Calculated properties

According to r2SCAN+rVV10, BaRh (#166) has an avg. Im ε_inter for λ from 800 to 2500 nm of 19.
At the r2SCAN level, Sc3Al2Ge4 (#12) shows an avg. Im ε_inter for λ from 800 to 2500 nm of 28.
According to r2SCAN, Hf2Zn2In (#127) has an avg. Im ε_inter for λ from 800 to 2500 nm of 36.
At the r2SCAN+rVV10 level, La5GeS4 (#87) shows an avg. Im ε_inter for λ from 800 to 2500 nm of 5.1.
At the r2SCAN level, Mg3Pd7 (#12) shows an avg. Im ε_inter for λ from 800 to 2500 nm of 34.
According to r2SCAN, Ta4Ir5In (#47) has an avg. Im ε_inter for λ from 800 to 2500 nm of 27.
At the r2SCAN level, Ta6CrGa2 (#189) shows an avg. Im ε_inter for λ from 800 to 2500 nm of 35.
According to r2SCAN, Zr5Ga3O (#193) has an avg. Im ε_inter for λ from 800 to 2500 nm of 31.
According to r2SCAN, Ca2CuAl4Ge2 (I4/mmm) has an avg. Im ε_inter for λ from 800 to 2500 nm of 12.
At the r2SCAN level, Y2Cu2Bi (#127) shows an avg. Im ε_inter for λ from 800 to 2500 nm of 33.
At the r2SCAN level, La2Pd6B (#164) shows an avg. Im ε_inter for λ from 800 to 2500 nm of 19.
According to r2SCAN+rVV10, Ag4Te3 (#227) has an avg. Im ε_inter for λ from 800 to 2500 nm of 28.
According to r2SCAN, Ca2AgGe2 (#12) has an avg. Im ε_inter for λ from 800 to 2500 nm of 9.6.
At the r2SCAN level, CoPtCu (#129) shows an avg. Im ε_inter for λ from 800 to 2500 nm of 44.
At the r2SCAN+rVV10 level, AgTe2Se4 (#2) shows an avg. Im ε_inter for λ from 800 to 2500 nm of 17.
At the r2SCAN+U level, Mn2AlO6 (P-31m) shows an avg. Im ε_inter for λ from 800 to 2500 nm of 6.1.
At the r2SCAN level, Zr4TcZn3 (P4/mmm) shows an avg. Im ε_inter for λ from 800 to 2500 nm of 30.
According to r2SCAN+rVV10, La4RhSe2S (P2/m) has an avg. Im ε_inter for λ from 800 to 2500 nm of 14.
According to r2SCAN, CaCuAl2 (#63) has an avg. Im ε_inter for λ from 800 to 2500 nm of 27.
According to r2SCAN, Ag9InAl2 (P4/mmm) has an avg. Im ε_inter for λ from 800 to 2500 nm of 16.
According to r2SCAN, MoNi6Cu (P4/mmm) has an avg. Im ε_inter for λ from 800 to 2500 nm of 77.
According to r2SCAN, ordered Mg0.5Zn1.5IrGe (#156) has an avg. Im ε_inter for λ from 800 to 2500 nm of 11.
At the r2SCAN+rVV10 level, La4BBrCl4 (#12) shows an avg. Im ε_inter for λ from 800 to 2500 nm of 4.3.
According to r2SCAN, Ba3Mg2Ag7 (#166) has an avg. Im ε_inter for λ from 800 to 2500 nm of 47.